DFT results

compound & symmetry & functional & result \\
\hline
Ce2PoO6 & P-3m1, no. 164 & r2SCAN with spin–orbit coupling & spin splitting ΔEVB 0.00 meV; valence-band spin-splitting constant 0.00 eV Å; conduction-band spin splitting 0.00 meV; spin-splitting coefficient αCB 0.00 eV Å \\
calcium phosphinate & C2/c, no. 15 & r2SCAN with spin–orbit coupling & spin splitting ΔEVB 0.00 meV; valence-band spin-splitting constant 0.00 eV Å; conduction-band spin splitting 0.00 meV; spin-splitting coefficient αCB 0.00 eV Å \\
PS2 & C2, no. 5 & r2SCAN with spin–orbit coupling & spin splitting ΔEVB 1 meV; conduction-band spin splitting 0.00 meV; spin-splitting coefficient αCB 0.06 eV Å \\
C11H11N3 & C2 & r2SCAN with spin–orbit coupling & spin splitting ΔEVB 0.00 meV; conduction-band spin splitting 0.00 meV \\
rubidium lead gallium fluoride (RbPbGaF6) & P312, no. 149 & r2SCAN with spin–orbit coupling & spin splitting ΔEVB 8 meV; conduction-band spin splitting 0.00 meV \\
AcAuSbH & P3m1 & r2SCAN with spin–orbit coupling & spin splitting ΔEVB 20 meV; valence-band spin-splitting constant 0.54 eV Å; conduction-band spin splitting 4 meV; spin-splitting coefficient αCB 0.27 eV Å \\
silver zirconium sulfide (Ag2ZrS3) & Cc, no. 9 & r2SCAN with spin–orbit coupling & spin splitting ΔEVB 0.00 meV; valence-band spin-splitting constant 0.06 eV Å; conduction-band spin splitting 0.00 meV; spin-splitting coefficient αCB 0.07 eV Å \\
BaYAgTe3 & P21/m & r2SCAN with spin–orbit coupling & spin splitting ΔEVB 0.00 meV; valence-band spin-splitting constant 0.00 eV Å; conduction-band spin splitting 0.00 meV; spin-splitting coefficient αCB 0.00 eV Å \\